1. AuGaTe2 (gold gallium telluride) in Ibam, 2D slab, number of layers: 1: r2SCAN+D3(BJ) hole effective mass (harmonic mean over directions) 0.261 mₑ